Q: What does r2SCAN+rVV10 give for NaBNH5 (Pbca)?
A: The energy above hull is 36 meV/atom, the cohesive energy is 3.41 eV/atom and the density is 1.24 g/cm³.

Task: estimate the r2SCAN+U result for Mg(VO)₂(PO₄)₂ (C2/m, monoclinic).
Answer: elastic constant (C11) 152 GPa, elastic constant (C12) 48.8 GPa, elastic constant (C13) 100 GPa, elastic constant (C22) 295 GPa, elastic constant (C23) 37.7 GPa and elastic constant (C33) 261 GPa

Task: estimate the r2SCAN+rVV10 result for MgHgTe2 (R3m).
Answer: mean Bader charge (Mg) 1.60 e, mean Bader charge (Hg) 0.18 e and mean Bader charge (Te) -0.89 e

Task: estimate the r2SCAN result for TaNb₄Rh₅ (P4/mmm, tetragonal).
Answer: shear modulus 82.5 GPa, Young's modulus 222 GPa, Poisson ratio 0.35, density 11.3 g/cm³, hydrostatic bulk modulus 240 GPa and universal anisotropy index 1.7

Q: What does r2SCAN give for Sc₆WTe₂ (P6̄2m, hexagonal)?
A: The absorption of a small sphere in water (400 to 700 nm) is 18 μm²/μm³ and the absorption of a small sphere in water (700 to 1350 nm) is 5.0 μm²/μm³.

Q: What does r2SCAN+rVV10 give for Ru₂Br₃Cl₃ (Pm, monoclinic)?
A: The nearest neighbours (Ru–Cl) is 2.35 Å and the nearest neighbours (Ru–Br) is 2.48 Å.

Task: estimate the r2SCAN result for ErZn₂ (Imma, orthorhombic).
Answer: field gradient Vzz (Zn) 5.20 ×10²¹ V/m², field gradient's asymmetry (Zn) 0.02, quadrupole coupling size (Zn) 15.3 MHz and highest NQR line (Zn) 4.60 MHz

Q: What does r2SCAN+rVV10 give for ε-GaTe?
A: The mean electron mass is 0.38 m_e.